First-principles data

Compound; Space group; System; Functional; Remark; Result
MFM capacitor of P4mm-phase PbTiO₃ (001) with its O-terminated IrO₂(110) top and bottom electrodes shorted; -; 11 cation planes thick, ending in TiO2, rutile IrO2 strained to fit the film, abrupt single-domain model; RPBE on r2SCAN+rVV10 geometries; "the same calculation in r2SCAN+rVV10 missed its lab check; an electrode reconstructed; a band edge is near the Fermi level in r2SCAN+rVV10, so carriers may spill into the film; includes any change in the interface's bonding"; ferroelectric modulation of the electron barrier height (polarisation away from minus towards the electrode) 0.48 eV
GaN; -; Mn substitutional on Ga adjacent to a Zn substitutional on Ga, charge -1, spin 2, about Cs symmetry, nucleus: Mn with 4 N at 1.89 to 2.01 Å, part of the defect and with the most spin; PBEsol on HSE06 geometries; "not checked against measurements; the sign means little, as η is near 1"; ⁵⁵Mn NQCC (eQV_zz/h) 25.9 MHz
α-quartz SiO₂; -; N substitutional on O adjacent to F at an interstitial site, overall spin moment 1 μB when the defect charge is -1, 0 μB when it is -2; DD-r2SCAN; "it has rearranged away from the named sites; the pair isn't bound at some charges; one vibration describes it poorly; such values missed their lab check"; "dimensionless Huang–Rhys coupling constant S for the defect relaxing in charge state -1 from its charge -2 geometry 52; 1D effective phonon energy ħΩ, charge -1, -1/-2 CCD 27 meV; dimensionless Huang–Rhys coupling constant S for the defect relaxing in charge state -2 from its charge -1 geometry 73; 1D effective phonon energy ħΩ, charge -2, -1/-2 CCD 32 meV; FWHM at 0 K of the luminescence from electron capture by a centre of charge -1 0.52 eV; emission linewidth at 0 K for hole capture by the -2 charge state 0.48 eV"
bixbyite In₂O₃; Ia3̄; Ga substitutional on In adjacent to a N substitutional on O, charge +3, spin 1, on the In site with 6 O at a mean 2.19 Å, about C1 symmetry, nucleus: N with 1 O at 1.25 Å and 1 Ga at 2.06 Å, part of the defect and with the most spin; HSE06; the ground state is unsure; "¹⁴N principal hyperfine coupling constant (smallest in magnitude) -13.7 MHz; ¹⁴N HFC principal value A_ii (second largest in magnitude) 28.6 MHz; ¹⁴N hyperfine A-tensor eigenvalue with the largest absolute value 42.0 MHz; core-polarization correction to the ¹⁴N Fermi-contact hyperfine coupling -31.2 MHz"
ordered Hf₀.₅Zr₀.₅O₂; Pc; Al substitutional on Hf adjacent to a Ta substitutional on Hf, polar orthorhombic phase, Hf and Zr in alternate (001) planes, charge 0, atom: Al with 6 O at 1.89 to 2.14 Å, part of the defect; r²SCAN; -; net Bader charge on Al in the ground state 2.52 e
step N₂O* → NO* + N* on hfac-precovered Ru(0001) (1.3 hfac/nm²); -; 1.59 nm² cell, hfac: hexafluoroacetylacetonate; harmonic transition-state theory on RPBE//rev-vdW-DF2; -; "log₁₀ of the forward rate constant k_f (s⁻¹) at 200 °C 12.1; log₁₀ of the forward rate constant k_f (s⁻¹) at 300 °C 12.2; log₁₀ of the forward rate constant k_f (s⁻¹) at 400 °C 12.3; log10 k_b (s⁻¹ per site, unit coverages) at 300 °C -8.5; log10 of the reactive sticking coefficient at 300 °C, neglecting site blocking by the layer -3.4"
unsupported ultrathin film of rutile-phase GeO₂ (P42/mnm) consisting of 6 cation planes parallel to (101); -; 2×1 supercell, 2 × (O adsorbed as peroxide) per 46 Å² cell on each surface; PBEsol on r2SCAN+rVV10 geometries; not checked against measurements; "surface formation energy (mean of both faces, relative to the crystal and free O2 at 0 K) 1.9 J/m^2; total energy minus the energies of bulk rutile (P42/mnm) and isolated O₂ at 0 K 461.7 meV per cation; reaction energy per O added to the bare film as a peroxide from O₂ (negative if favourable) 0.446 eV; absolute value of the vacuum-level discontinuity across the film 0.00 eV"
monoclinic Ga₂O₃; -; Au at an interstitial site; r2SCAN with HSE06 band edges; "a lower state may be missing; spin-orbit coupling matters here, and is left out; less sure for a partly filled d or f shell; a charge may not be stable; the host's gap may be too narrow"; "(-/+) CTL above the VBM 4.15 eV; (-/+) CTL below the CBM 0.04 eV"